First-principles data

When the gas-phase reaction YCp2(SiH3) → YCp2 + SiH3 is calculated with PBE0-D3(BJ), the r(Y-Si), leaving ligand, reactant geometry is 2.911 Å, the total bond order to the leaving ligand (Wiberg-Mayer analysis) is 0.72, the relaxed force constant of the bond that breaks is 81 N/m, the total Bader charge of the departing ligand in the reactant complex is -0.66 e and the electronic bond dissociation energy without fragment relaxation is 289 kJ mol⁻¹.

When the MoOCl3/(CH3)2NNH2 thermal ALD process for Mo on Mo(110) (doses: 10 Pa for 2 s then 100 Pa for 10 s, with 5 s purges) is calculated with a mean-field microkinetic model on RPBE//rev-vdW-DF2 (worse than guessing on published processes) (remark: this model missed its lab check; saturation is unsure, as dense layers rebuild the surface; etching; that may be false, as this functional puts deposition too far uphill; etching may be this functional's error), the net Mo gain per ALD cycle at a substrate temperature of 400 °C is -1.8 atoms/nm².

When the gas-phase abstraction Ru(PhEt)(chd) + H → Ru(cyclo[CH2CHCHCHCHCH])(PhEt) + H2 (PhEt: ethylbenzene, chd: 1,3-cyclohexadiene) is calculated with PW6B95-D3(BJ)//ωB97X-D3(BJ) (remark: the same calculation in ωB97M-V missed its lab check on transition metals' reaction enthalpies), the heat of reaction ΔH at 298 K is -83.4 kJ mol⁻¹.

When the gas-phase reaction HCHO → CO + H2 is calculated with r2SCAN+rVV10//PBE0-D3(BJ) (remark: the same calculation in ωB97M-V missed its lab check on main-group barriers), the activation enthalpy at 298 K (one step) is 322.7 kJ mol⁻¹.

We ran HSE06 ΔSCF on r2SCAN+rVV10 geometries on a surface Al atom (bonded to 5 O, and to F of the adsorbate; 1.3 Å below the adsorbate-free surface's top heavy atom) beside reacted PF5 (split into F4HOP (with OH from the slab, with no bond to the surface) and F (on Al)) on hydroxylated α-Al2O3(0001) slab carrying 15.3 bridging OH groups per square nanometer of surface (surface coverage 0.73 nm⁻²) (remark: its lab check passed, but had no case like this; other products may be lower) and found that its Al 2p3/2 core-level shift with respect to the substrate line is 0.54 eV.

When thermal ALD of IrAl on Al/Ir-terminated IrAl(110) using IrF6, AlI3 and H2 in sequence (doses: 10 Pa for 2 s then 100 Pa for 10 s then 100 Pa for 10 s, with 5 s purges) is calculated with a mean-field microkinetic model on rev-vdW-DF2 (worse than guessing on published processes) (remark: this model missed its lab check; saturation is unsure, as dense layers rebuild the surface; by-products leave only because the model's crowding weakens their binding; self-limited growth; the outcome rests on a by-product's vapour pressure, which is very unsure), the net Al gain per ALD cycle at a substrate temperature of 400 °C is 3.9 atoms/nm² and the net Ir gain per ALD cycle at a substrate temperature of 400 °C is 3.9 atoms/nm².

We ran RPBE ΔSCF on r2SCAN+rVV10 geometries on a C atom (bonded to 2 C and N) of intact adsorbed aniline on bare, unpassivated (110) RuAl (surface coverage 1.00 nm⁻²) (remark: not checked against measurements) and found that its core-level C 1s binding-energy shift (relative to C bonded to N and 2 C in gaseous aniline, after adding the adsorbate-free surface's work function) is -1.35 eV.

We ran r2SCAN+rVV10 on the etch step (*Si)2CF2 + F2(g) → (*Si)CF3 + *SiF (F2 breaking the C-Si back bond; once the site has reacted with 1 F2; C in place of the reacting Si atom) on Si(100)-(2×1), with one F on each dimer atom (1.18 nm² cell) (remark: not checked against measurements) and found that its relative energy of the product (separated reactants = 0) is -6.04 eV and its reaction energy at the most favourable site found (product relative to separated reactants) is -6.54 eV.

When the reaction HfCl4 → HfCl3* + Cl* at a full inhibitor layer of butylphosphonic acid (bound by BuPO3H2 → PC4H10O3* + ½ H2; 5.6 per nm²) on pristine (100) surface of TiN (surface cell area 1.78 nm²) is calculated with optB88-vdW//r2SCAN+rVV10 (remark: not checked against measurements; from a constrained structure, not a true saddle; its electronic state is in doubt), the activation barrier from the adsorbed state is 7.85 eV.

We ran ωB97M-V/SMD//B3LYP-D4 on the aqueous cleavage of the Si-C bond of Si(OH)3-CH2SiH3 (a cluster model of SiC or SiCO) by HF2⁻ (2 further explicit waters, etchant at 1 mol/L, associative path) (remark: this method missed its lab check; the change with temperature is unreliable) and found that its Δ‡G at 80 °C (greatest increase from the reactants or any preceding local minimum) is 157.7 kJ mol⁻¹ and its log10 of the Eyring rate constant per bond (s⁻¹) at 80 °C and 1 M etchant is -10.5.

We ran rev-vdW-DF2 on the reaction SiF2CH3* → CH3* + SiF2* on Ni/Si-terminated NiSi(111) (remark: not checked against measurements) and found that its reaction energy for separately adsorbed reactants and products is -0.38 eV.

When a Si vacancy near the interface of SiO2 on 4H-SiC(11-20) (4-fold C-coordinated site in 4H-SiC, 5.3 Å away from interface 2) is calculated with HSE06 (remark: one site in one model; this method missed its lab check), the Fermi level above the amorphous SiO2 VBM at which charge states -2 and -3 have equal formation energy is 4.98 eV and the (-2/-3) charge transition level below the CBM of amorphous SiO2 is 2.49 eV.

We ran PBE0-D3(BJ) on r2SCAN+rVV10 geometries on the reaction Si-C + NH3 → Si-NH2 + H-C of one molecule with one Si-C bond in non-crystalline SiCN hydrogenated to 21 at.% H (cell formula Si46N32C26H28) (mean of representative bonds, n = 3) (remark: barely checked against measurements; the glass is a bond-switching model; this glass's gap and easiest reactions may be those of defects; probably about 0.2 eV too low, to judge by coupled cluster on molecules; many such bonds gave no path; at some sites a higher saddle may lie on the way) and found that its transition-state energy relative to the gas-phase molecule and pristine glass is 1.82 eV.

When an H atom (neighbours In at 1.83 Å (which has 5 O), In at 2.15 Å (5 O); nearest O at 2.47 and 2.55 Å) at an O vacancy holding one H (charge -1; as H on metal; the missing O was bonded to 3 In and 1 Zn; nearest metals Zn at 1.7 Å, In at 2.0 Å, In at 2.3 Å, In at 2.3 Å and Zn at 3.0 Å) in am-InGaZnO4 is calculated with LAK on r2SCAN geometries (remark: such values missed their lab check, which had only other elements; a learned potential made the glass; it may ionize in a larger cell; metals trap two of the electrons, and in HSE06 such forms are almost never as stable as charge +1), the ²H NMR quadrupolar coupling parameter C_Q is 0.056 MHz and the electric-field-gradient (EFG) asymmetry η is 0.24.

When Al-terminated D022 Al3Hf(001) with a flat, clean surface (p(1×1) cell) is calculated with PBEsol + Boltzmann transport (remark: the same calculation in r2SCAN missed its lab check on pure metals), the 1 - p (0 for a specular surface) is 0.232, the (ρ_film − ρ0)·t/2 for a thick film with two identical surfaces is 6.04 μΩ cm nm, the pre-relaxation diffuseness 1 - p of electron scattering (0 if perfectly specular) is 0.219 and the Δρ·d per surface, thick-film limit, p = 0 is 25.99 μΩ cm nm.

When Cu (space group Fm-3m) (in biaxial tension in (100), equal strains in the plane, free along its normal) is calculated with r2SCAN, the dilatation (V − V0)/V0 at ε_biaxial = 0.8% is 0.4 %, the dilatation (V − V0)/V0 at ε_biaxial = 2% is 1.0 %, the dilatation (V − V0)/V0 at ε_biaxial = 4% is 1.6 %, the dilatation (V − V0)/V0 at ε_biaxial = 5% is 1.7 %, the dilatation (V − V0)/V0 at ε_biaxial = 6% is 1.8 % and the dilatation (V − V0)/V0 at ε_biaxial = 8% is 1.5 %.